Y₄SiPSe₂ (#10) was studied in r2SCAN, where its formation enthalpy equals -1.82 eV/atom.
Within r2SCAN, ScMn2C2 (Fddd) is found to have a formation enthalpy of -0.29 eV/atom.
W₂IrRh₅ (#38) was studied in r2SCAN+rVV10 (remark: doubtful: it includes the strain energy of another functional's geometry), where its formation enthalpy equals -0.29 eV/atom.
Sc₄IrRh₃Pt₄Zn₄ (#215) was studied in PET-OMat-S (machine-learned potential), where its formation enthalpy equals -0.85 eV/atom.
HfTiInAl (I4/mmm) was studied in LDA (remark: doubtful: it includes the strain energy of another functional's geometry), where its formation enthalpy equals -0.33 eV/atom.
PtSnNb₂S₈ (#6) was studied in rVV10, where its formation enthalpy equals -0.79 eV/atom.
Within PET-OMat-S+D3(BJ) (machine-learned potential), Co3IrSb4P4 (P1) is found to have a formation enthalpy of -0.47 eV/atom.
Ta₂Ti₅WMo₄ (#139) was studied in LDA (remark: doubtful: it includes the strain energy of another functional's geometry), where its formation enthalpy equals -0.05 eV/atom.
Ba3TiAl2O9 (P-3m1) was studied in MACE-MPA-0 (machine-learned potential), where its formation enthalpy equals -2.84 eV/atom.
GeSeTe (#12) was studied in vdW-DF3-opt2 (remark: doubtful: it includes the strain energy of another functional's geometry), where its formation enthalpy equals -0.07 eV/atom.
Zn₇S₅Te₂ (#8) was studied in PBEsol, where its formation enthalpy equals -0.66 eV/atom.
Rb₂Ga₂As₂O (#12) was studied in optB88-vdW, where its formation enthalpy equals -1.00 eV/atom.
Within MS-B86bl, Mg2CdY3PtCu2 (Amm2) is found to have a formation enthalpy of -0.47 eV/atom.
Ga₅Ge (#65) was studied in PBEsol, where its formation enthalpy equals 0.06 eV/atom.
Within r2SCAN-L, Hf2NbCN2 (I4mm) (remark: doubtful: it includes the strain energy of another functional's geometry) is found to have a formation enthalpy of -1.42 eV/atom.
Within MACE-MPA-0 (machine-learned potential), ScZrIn (#107) (remark: doubtful: it relaxed to a cell whose proportions differ from the given one's by over 8%) is found to have a formation enthalpy of -0.28 eV/atom.
RuTlF₆ (#166) was studied in PBEsol, where its formation enthalpy equals -1.83 eV/atom.
Within AM05, Ti3Ni2Si4 (C2/m) (remark: doubtful: it includes the strain energy of another functional's geometry) is found to have a formation enthalpy of -0.80 eV/atom.
Within PBEsol, AgIn₃ (#187) is found to have a formation enthalpy of 0.04 eV/atom.
Within PBEsol, In2Ir2O7 (Fd-3m) is found to have a formation enthalpy of -1.20 eV/atom.
KAlS₂ (#15) was studied in SCAN (remark: doubtful: it includes the strain energy of another functional's geometry), where its formation enthalpy equals -1.51 eV/atom.
HfPd₂Si₂ (#139) was studied in vdW-DF3-opt1 (remark: doubtful: it includes the strain energy of another functional's geometry), where its formation enthalpy equals -0.69 eV/atom.
Hg4Zn6SeSTe8 (Cm) was studied in r2SCAN, where its formation enthalpy equals -0.42 eV/atom.
Within HSE06, ScZr4Cu (P4/mmm) (remark: doubtful: it includes the strain energy of another functional's geometry) is found to have a formation enthalpy of -0.01 eV/atom.
Ge₂SbTe₃ (#11) was studied in r2SCAN (remark: doubtful: it includes the strain energy of another functional's geometry), where its formation enthalpy equals 0.02 eV/atom.
Hf3ZrRe8 (P3m1) was studied in PET-MAD-S 1.6 (machine-learned potential), where its formation enthalpy equals -0.44 eV/atom.
Be2HgZnTe2Se2 (Cm) was studied in r2SCAN, where its formation enthalpy equals -0.47 eV/atom.
Cd₃Y₃Au₂Ag (#189) was studied in SCAN (remark: doubtful: it includes the strain energy of another functional's geometry), where its formation enthalpy equals -0.76 eV/atom.
Ta₂WC₃ (#139) was studied in LDA (remark: doubtful: it includes the strain energy of another functional's geometry), where its formation enthalpy equals -0.39 eV/atom.
Within SOGGA, La2NiSn4 (Amm2) (remark: doubtful: it includes the strain energy of another functional's geometry) is found to have a formation enthalpy of -0.76 eV/atom.
Bi3SbAsSe2 (P-1) was studied in PBEsol, where its formation enthalpy equals -0.09 eV/atom.
YScAgCu (F-43m) was studied in HSE06 (remark: doubtful: it includes the strain energy of another functional's geometry), where its formation enthalpy equals -0.25 eV/atom.